First-principles data

As measured, Se (P3121) has a shear modulus of 9.2 GPa (trigonal, isotropic value for single-crystal data), a Young's modulus of 23.4 GPa (trigonal, isotropic value calculated from elastic data) and a Poisson's ratio of 0.27 (from measured elastic constants, ultrasonic). At the PBE+D3(BJ) level, elemental selenium (Se) (P3121, trigonal) shows a shear modulus (Hill average) of 18.95 GPa, a Young's modulus (Hill average) of 46.25 GPa, an energy relative to the P3221 structure of 0.00 meV/atom and a Poisson's ratio (Hill average) of 0.220. At the MACE-MPA-0 (machine-learned potential) level, MnFe2Ni9 (Cmmm, orthorhombic) shows a shear modulus (Hill average) of 101.0 GPa and a Young's modulus (Hill average) of 259.9 GPa.